1. Mn impurity in the Σ = 7 (0001) twist grain boundary of hcp ruthenium, number of solute atoms per unit GB area = 0.75 nm⁻²: RPBE (remark: the same calculation in r2SCAN missed its lab check) ΔE_seg of the lowest-energy segregation site vs. the most stable bulk Ru site (negative = favourable) -0.20 eV